DFT results

Within derived from HSE06, and from the study of a defect (r²SCAN, against HSE06's band edges), Cr on Ga's site in GaTaO4 in Pnc2 is found to have a distance of Cr's acceptor level from the nearer band edge of 0.39 eV.